Computed values

- WSi8 [I4/mmm, no. 139]: HSEsol density of states within about 0.2 eV of the Fermi level 0.281 states/eV per atom
- NbCo3B2 [P6/mmm, no. 191]: HSE12s density of states within about 0.2 eV of the Fermi level 0.289 states/eV per atom